Task: estimate the r2SCAN+rVV10 result for C₁₂H₁₀N₂O (Pc, monoclinic).
Answer: n-type DOS effective mass 3.0 m_e, effective density of states at the conduction band edge at 300 K 1.3e+20 cm⁻³, spacing of the two lowest CBs 0.00 eV, effective hole mass 2.4 m_e, valence-band density-of-states effective mass 2.8 m_e and N_V (300 K) 1.2e+20 cm⁻³

Task: estimate the r²SCAN result for YCo₆Ge₆ (Immm, orthorhombic).
Answer: average volume per atom 13 Å3/atom

Q: What does r²SCAN give for Ca₂PN₃ (Cmce, orthorhombic)?
A: The n-type DOS effective mass is 0.68 m_e, the effective density of states at the conduction band edge at 300 K is 1.4e+19 cm⁻³, the spacing of the two lowest CBs is 0.07 eV, the effective hole mass is 0.89 m_e, the valence-band density-of-states effective mass is 2.6 m_e and the N_V (300 K) is 1e+20 cm⁻³.

Q: What does r²SCAN give for Bi4Si3O12 (I-43d)?
A: The C11 is 144 GPa, the C12 is 26.0 GPa and the C44 is 53.5 GPa.

Task: estimate the r²SCAN result for Mg₂Rh₃Bi (P-3m1, trigonal).
Answer: average atomic basin volume of magnesium from Bader analysis 5.3 Å3, average atomic basin volume of rhodium from Bader analysis 22.0 Å3 and average atomic basin volume of bismuth from Bader analysis 19.4 Å3

Q: What does r²SCAN give for BaPd₆Au₆ (Immm, orthorhombic)?
A: The σ_abs/V for a small spherical nanoparticle in water at λ = 400–700 nm is 21 μm²/μm³ and the σ_abs/V for a small spherical nanoparticle in water at λ = 700–1350 nm is 6.0 μm²/μm³.

Task: estimate the r2SCAN+rVV10 result for Mn₅Te₈ (P-3m1, trigonal).
Answer: average partial charge on manganese by Bader partitioning 0.91 e and average partial charge on tellurium by Bader partitioning -0.57 e

Task: estimate the r²SCAN result for Sr₃Pd₇Si₂ (R-3m, rhombohedral).
Answer: σ_abs/V for a small spherical nanoparticle in water at λ = 400–700 nm 24 μm²/μm³ and σ_abs/V for a small spherical nanoparticle in water at λ = 700–1350 nm 6.2 μm²/μm³

Q: What does r2SCAN+rVV10 give for C₁₄H₁₉NO₂ (P2₁, monoclinic)?
A: The electron effective mass along an axis tilted 7 degrees from [10−1] is 2.2 m_e, the electron effective mass along an axis tilted 11 degrees from [101] is 5.3 m_e and the electron effective mass along the b axis is 20 m_e.

Task: estimate the r²SCAN result for Co2NiRh5 (I4/mmm).
Answer: n(Co 3d) per atom summed over filled states 7.6, occupied Co 3d band centre relative to E_F -2.96 eV, n(Ni 3d) per atom summed over filled states 8.7, occupied Ni 3d band centre relative to E_F -2.05 eV, n(Rh 4d) per atom summed over filled states 8.3 and occupied Rh 4d band centre relative to E_F -2.96 eV

Q: What does r2SCAN+rVV10 give for La3As2Te (P-3m1)?
A: The reflectance at a wavelength of 450 nm is 32 %, the reflectance at a wavelength of 550 nm is 30 %, the reflectance at a wavelength of 633 nm is 29 % and the reflectance at a wavelength of 650 nm is 28 %.

Task: estimate the r²SCAN result for Ti6RhPd5 (Immm).
Answer: distance between the nearest titanium and rhodium atoms 2.72 angstrom and distance between the nearest titanium and palladium atoms 2.74 angstrom